When LiHgP in F-43m ((111) biaxial strain, ε = +1%) is calculated with DFT-PBE (remark: doubtful: the k-mesh, or the interpolation on it, may be too coarse; without LO-TO splitting), the maximum zone-center phonon frequency (no LO-TO splitting) is 240 cm^-1.
We ran rVV10 on MgGe2PbO5 in P3m1 (at 0.5 GPa) and found that its lattice parameter along the a axis is 3.359 Å, its unit cell dimension c is 13.71 Å, its density ρ is 5.662 g/cc and its mean nearest-neighbour distance is 2.120 Å.